Simulation summary

r2SCAN meta-GGA gives Cu2HgGeTe2S2 [Fmm2] a total magnetic moment per atom of 0.0 Bohr magnetons per atom. r²SCAN+D4 predicts that TeSeO5 [P-1] has a volume per atom of 14 A^3/atom. the study of adsorption in HSE06 (starting from r²SCAN's structures) gives the MgMo9Zn7Al18Ge (100) surface [P1] an energy of nitrogen adsorption with the Heyd–Scuseria–Ernzerhof (HSE06) functional of -1.67 eV. r²SCAN+rVV10 predicts that Tl4ZrTe4 [R-3] has a total magnetic moment per atom of 0.0 Bohr magnetons per atom. r²SCANh predicts that Ag15Ge2P15N32 [P2] has a calculated bandgap energy of 2.7 eV. r²SCAN+U predicts that CoMn2Ti3(PO4)6 [R3] (remark: the magnetic order is undecided) has a total magnetic moment per atom of 0.4 Bohr magnetons per atom. r²SCAN+rVV10 predicts that ordered Mg0.2Cd0.8O [R-3m] has a shear elastic modulus of 62 GPa and a Young's modulus of 164 GPa. r2SCAN meta-GGA predicts that W4CoNiB4 [Pmmm] has a volume per atom of 10 A^3/atom.